W3Mo [Pm-3n] was studied in DFT-r2SCAN, where its bulk modulus equals 304 GPa. Within DFT-r2SCAN, AcGe3 [R-3m] is found to have a bulk modulus of 64 GPa. Within DFT-r2SCAN, dolomite calcium magnesium dicarbonate is found to have a bulk modulus of 99 GPa. In experiments on CaMg(CO3)2 (R-3), the bulk modulus is 94.9 GPa (dolomite). CsUO3 [Pm-3m] was studied in DFT-r2SCAN, where its bulk modulus equals 143 GPa.